Computed values

Compound; Symmetry; System; Theory; Remark; Result; experimental value
Ca2Pd2Ag; Immm, #71; -; PBEsol; -; formation energy -0.57 eV per atom; -
Cu2GeSSe2; Cmc21, #36; -; r²SCAN; -; "lowest optical phonon at the zone centre (negative if imaginary) 53.63 cm⁻¹; mean lattice thermal conductivity at 300 K 5.421 W/(m K); mean lattice thermal conductivity at 300 K with a single isotope of each element 5.468 W/(m K)"; -
Zn2SiO4; I-42d; -; HSE06; -; theoretical band gap 4.71 eV; Zn2SiO4 (willemite, R-3): band gap = 5.4 eV
CsScSe2; R-3m, #166; -; r²SCAN; -; "lowest optical phonon at the zone centre (negative if imaginary) 60.77 cm⁻¹; mean lattice thermal conductivity at 300 K 2.808 W/(m K); lattice thermal conductivity across the c axis at 300 K 3.176 W/(m K); lattice thermal conductivity along the c axis at 300 K 2.072 W/(m K); mean lattice thermal conductivity at 300 K with a single isotope of each element 2.830 W/(m K)"; -
V2Se; P4/nmm, #129; in the V2Te lattice; r²SCAN+D3(BJ); without LO-TO splitting; highest zone-center phonon frequency 324 cm⁻¹; -
Cd2HfO4; C2/m; -; HSE06; -; "lattice constant a 11.40 Å; lattice constant b 3.309 Å; lattice constant c 5.696 Å; density 7.857 g/cm³; mean distance to the nearest neighbour 2.095 Å; β of the conventional cell 113.1 °"; -
NbPt2; Immm, #71; sheared by +3% between the [100] and [001] axes; HSE06; -; theoretical band gap 0.00 eV; -
Pt7Pd; Fm-3m; -; rMS-RPBEl; -; volume 14.9 Å³ per atom; -
CuAu-ordered copper gallium sulfide; P-4m2, #115; -; PBEsol; -; "elastic constant C33 118.7 GPa; elastic constant C44 51.49 GPa; Poisson's ratio (Hill average) 0.315; longitudinal speed of sound in a polycrystal 5.531 km/s; transverse speed of sound in a polycrystal 2.875 km/s; elastic Debye temperature 363.7 K"; CuGaS2 (I-42d): Debye temperature = 356 K (limit T to 0 K)
VRhGa; I4mm; -; r²SCAN+rVV10; -; formation energy -0.48 eV per atom; -
BaCrNiAs2; I-4m2, #119; under 4 GPa pressure; PBEsol+DMFT; -; "largest lasting moment of a d shell in the paramagnet 1.954 μB; largest instantaneous moment of a d shell 2.772 μB; mass enhancement of the quasiparticles 3.534"; -
BaCaPt2O6; Amm2, #38; -; SevenNet-l3i5 (machine-learned potential); -; "shear modulus (Hill average) 52.04 GPa; Young's modulus (Hill average) 137.9 GPa; highest zone-centre vibration of the computed cell 613.6 cm⁻¹; energy of mixing from CaPtO3 and BaPtO3 in the Cmcm structure 27.15 meV/atom; Poisson's ratio (Hill average) 0.325; longitudinal speed of sound in a polycrystal 4.883 km/s"; -
Ag4CuAu3P4; I-42m; -; r²SCAN; without LO-TO splitting; highest zone-center phonon frequency 309 cm⁻¹; -
MoCo; Pmma; -; HSEsol; -; theoretical band gap 0.00 eV; -
PtSbTe; Pmn21, #31; -; PBEsol; -; volume 24.5 Å³ per atom; -
AuAgIn4; P4/mmm, #123; -; r²SCAN; -; "density of states within about 0.4 eV of the Fermi level 0.322 states/eV per atom; highest zone-centre vibration of the computed cell 153.4 cm⁻¹"; -